DFT results

With optB88-vdW, we obtain for ZnCdCs2F6 [Fm-3m] a ν_VRH of 0.289, an aggregate compressional wave velocity V_P of 4.461 km s⁻¹, a polycrystalline transverse sound velocity of 2.429 km s⁻¹ and a Debye temperature Θ_D from the average sound velocity of 315.0 K.

With hybrid DFT (HSE06), we obtain for Au4B4TeSSe6 [P1] (on the lattice of Ag4B4TeSSe6) (remark: doubtful: the result may have an error that comes from the set-up or the analysis) an average first-shell bond length around the Au site of 2.766 Å.

With PET-OMAD-S (machine-learned potential), we obtain for Al2Ga5N7 [Imm2] (Imm2-ordered, unlike-pair fraction 48%) an E_rel (reference: Imm2 ordering, 29% unlike pairs) of -2.455 meV/atom.

Calculations on YLaSiN2O2 [P3m1] (lattice parameters set to LaYCN2O2 values) with hybrid DFT (HSE06) yield an avg. NN distance r_NN of 1.931 Å and a mean bond length between the Si site and its 2 nearest neighbours of 1.561 Å.

With vdW-DF3-opt1, we obtain for Nb3TiC2P2 [P3m1] a cell volume per atom of 13.2 Å³/atom.

Calculations on CrNiNa2F7 [Imma] ((001) biaxial strain, ε = -0.5%) with DFT-PBEsol yield a net magnetization of 0.45 Bohr magnetons per atom.

Calculations on ZnMg3CsPAs2 [Pmm2] ((010)-plane biaxial strain: -1.5%, cell clamped out of plane) with GW (G0W0 from r2SCAN) yield an absorption edge at α = 10 μm⁻¹ of 3.200 eV, a reflectance at 589 nm of 24.49 %, an index of refraction at 589 nm of 2.958, an extinction coefficient at 589 nm of 0.046, an index of refraction at 193 nm of 1.454 and an extinction coefficient at 193 nm of 2.348.

Calculations on IrKS2 [P6_3/mmc] with hybrid DFT (HSE06) yield a frequency of the lowest Γ-point optical mode (negative values denote imaginary frequencies) of 37.70 1/cm.